Simulation summary

With HSEsol, we obtain for Y substituting for Zr (site 1 of 2) in HfZr3O8 (I-42m) (1 in 6) a computed largest eigenvalue gap in the neighborhood of the Fermi level of 5.282 eV, a computed E_gap (HOMO-LUMO) of 0.000 eV, a net spin magnetic moment per cell of 0.988 μ_B and a largest atomic spin magnetic moment of 0.127 μ_B.
With DFT-PBE, we obtain for Ge on the Sb site (GeSb) (next to 1 S) in a sheet of ordered Sb2S1.5Te1.5 (1 out of 8) (remark: doubtful) a net spin magnetic moment per cell of 0.318 μ_B and a largest atomic spin magnetic moment of 0.033 μ_B.
With DFT-PBE, we obtain for a neutral Sn interstitial (Sn_i) in tin carbide (SnC) (#186) (36-atom supercell, Sn-rich conditions) an E_f of 7.60 eV.
With DFT-r2SCAN, we obtain for a neutral Cr-on-Zr antisite defect (CrZr) in CrZrHfN3 (#156) (supercell of 36 atoms) a density of electronic states g(E) within roughly 0.4 eV on either side of the Fermi level of 0.297 states/eV per atom, a spin polarisation near the Fermi level of 20.06 %, a net spin magnetic moment per cell of 3.667 μ_B and a largest atomic spin magnetic moment of 2.657 μ_B.